{"formula": "beta-Ga2O3 (010) (clean surface)", "case": "surface Ga atom (bonded to 3 O, and to F of the adsorbate; 0.1 Å above the adsorbate-free surface's top heavy atom) beside reacted MoF6 (split into F4Mo (on Ga and O) and 2 × F (on Ga)), coverage 0.73 per nm²", "xc": "r2SCAN ΔSCF on r2SCAN+rVV10 geometries", "remark": "its lab check passed, but had no case like this; the surface is metastable, as it has a lower form; its calibration, in a metal, may not carry over; other products may be lower", "binding energy E_b of the gallium 2p3/2 level with respect to the vacuum level of the surface without adsorbates (calibrated to one measured line) [eV]": 1122.62}
{"formula": "HfZrO4", "sg": "Pc", "case": "Mg on Hf's site next to Si on Hf's site, polar orthorhombic phase, Hf and Zr in alternate (001) planes, charge -1, spin 1/2, about C1 symmetry", "xc": "HSE", "remark": "this charge is never the stable one", "sum of Hf atomic spin populations [electrons]": -0.02, "sum of Mg atomic spin populations [electrons]": 0.00, "sum of O atomic spin populations [electrons]": 1.03, "sum of Si atomic spin populations [electrons]": 0.00, "sum of Zr atomic spin populations [electrons]": -0.01}
{"formula": "adsorbate-free Al(111)", "case": "surface Al atom (bonded to H and 7 Al; 0.1 Å below the adsorbate-free surface's top heavy atom) beside the adsorbed product of the step Et* → CH2=CH2* + H* (earlier: Et is adsorbed alone), coverage 0.91 per nm²", "xc": "r2SCAN ΔSCF on r2SCAN+rVV10 geometries", "remark": "its lab check passed, but had no case like this; the product may have lower forms", "Al 2p3/2 binding energy (referenced to the Fermi level, calibrated to one measured line) [eV]": 72.66, "Al 2p3/2 chemical shift referenced to the substrate's own Al 2p3/2 line [eV]": 0.01, "Al 2p3/2 core-level shift excluding final-state screening, relative to the same line of the substrate [eV]": 0.14, "Al 2p3/2 XPS shift due to final-state effects, measured from the substrate's own peak [eV]": -0.13}
{"formula": "titanium carbosilicide", "sg": "P63/mmc", "case": "rhenium diffusing by the vacancy mechanism, on Si's site, paired with a vacancy of Si", "xc": "RPBE on r2SCAN geometries", "remark": "the same calculation in r2SCAN missed its lab check; diffusion in real samples may be far faster", "activation energy of diffusion with equilibrium vacancies, referenced to bulk Si [eV]": 2.90}